Formula, Space group, System, Theory, Remark, Highest optical phonon frequency at Γ [cm^-1]
LaAg2GeSi, I4mm, -1.2% biaxial strain in the (001) plane, SevenNet-0 (machine-learned potential), without LO-TO splitting, 324
Mg4Se3O, No. 215, with the lattice vectors of Mg4Te3O, HSE06 hybrid DFT, without LO-TO splitting, 305